First-principles data

HSE06@PBE run on K2HgO2 (space group I4/mmm), -1% uniaxial strain along [110] finished: theoretical band gap = 3.56 eV
PET-OMat-S (machine-learned potential) run on Ge6SSe2Te3 (space group #12) finished: volume = 24.5 A^3/atom